Crystal  Space group  Case  experimental value  Method  Remark  Result
ordered W0.75Mo0.25S1.5Te0.5  Pm  (001) biaxial strain, ε = +1.5%  -  PET-OMAD-S+D3(BJ) (machine-learned potential)  -  energy difference ΔE with respect to the unstrained lattice 6.192 meV/atom; average in-plane normal stress (+ tensile, − compressive) 3.545 GPa
cubic Hf3N4  I-43d  -  band gap 1.8 eV (cubic (c-Hf3N4))  SCAN  -  calculated band gap 1.3 eV
beta-GaSe  P63/mmc  1 GPa  -  PBE+D3(BJ)  -  lowest zone-center optical phonon frequency (negative if imaginary) 25.34 cm^-1
AgLaO2  R-3m  2.5 GPa  -  PBEsol  without LO-TO splitting  highest Γ-point phonon frequency 598 cm^-1
Au2H2PCl  Pm  -  -  PBE+D3(BJ)  -  d_avg (Au site to first-shell neighbours) 2.114 Å
NiCo7Fe8  P4/mmm  (001) biaxial strain, ε = -1%  -  EAM (force field)  -  energy difference ΔE with respect to the unstrained lattice 0.834 meV/atom; average in-plane normal stress (+ tensile, − compressive) -1.157 GPa
AgYSTe  Pmm2  at the lattice parameters of ScAgSTe  -  PBEsol  -  calculated band gap 0.3 eV
WSeTe  -  two-dimensional crystal, both in-plane lattice constants changed by -2%  -  CHGNet 0.3.0 (machine-learned potential)  without LO-TO splitting  highest Γ-point phonon frequency 232 cm^-1
ordered Sn0.25Ge0.75O2  Immm  [010] axis strained uniaxially by -2.4%  -  PBE+D3  -  calculated minimum direct band gap 1.137 eV
CuCl  F-43m  at the lattice parameters of CuBr  -  PBE  -  average nearest-neighbor distance ⟨d_NN⟩ 2.488 Å; average distance from the Cl site to its 4 nearest neighbors 2.488 Å
Sr2TiSnO6  P4/mmm  -  -  LDA  -  calculated band gap 2.9 eV
ordered Ge0.5Si0.5O2  Cmmm  [100] axis strained uniaxially by +1.5%  -  PBEsol  -  unit cell dimension a 6.153 Å; cell length b 6.139 Å; lattice parameter c 2.771 Å; density 5.227 g/cm³; average nearest-neighbor distance ⟨d_NN⟩ 1.817 Å; shortest Si–neighbor distance in the first coordination shell 1.793 Å
InGa2P2As  Imm2  [100] axis strained uniaxially by -0.8%  -  PBEsol  -  distance from indium to the furthest atom in its first coordination sphere 2.583 Å; mean lateral strain ε_lat 0.190 %
WP  P63/mmc  -  -  PET-OMat-S (machine-learned potential)  -  ΔH_f -0.3 eV atom⁻¹
rutile-type CaBr2  P42/mnm  -  -  HSE06@PBE  -  calculated band gap 5.7 eV
NbV2TiO8  C2/m  -  -  PBEsol  -  total magnetic moment per atom 0.2 μ_B/atom
ordered AlTe0.5Se0.5  P-6m2  strained +3% in shear between [11-20] and [0001]  -  PBE+D3(BJ)  -  average nearest-neighbor distance ⟨d_NN⟩ 2.546 Å; shortest Se–neighbor distance in the first coordination shell 2.502 Å; distance from selenium to the furthest atom in its first coordination sphere 2.505 Å
MgSnP2  P3m1  -  -  PBE  -  ΔH_f -0.3 eV atom⁻¹
AgRu  Pmmn  -  -  PW91  -  calculated band gap 0.0 eV
SnGe3Se4  C2/m  +0.5% biaxial strain in the (001) plane  -  PBEsol  -  V/N 23 Å3/atom
ordered Ge2.5Si0.5N4  Pm  [001] axis strained uniaxially by -2%  -  HSE06@PBE  -  calculated minimum direct band gap 3.826 eV
SnZnNa2O4  P-1  -  -  LDA  doubtful  hole effective mass (harmonic mean over directions) 2.627 mₑ
ordered AlP0.25As0.5Sb0.25  Amm2  -  -  GFN1-xTB (tight binding)  -  V/N 22 Å3/atom
YbTe  Fm-3m  -  zone-centre TO phonon 98 cm⁻¹ (IR)  MS2  without LO-TO splitting  highest Γ-point phonon frequency 109 cm^-1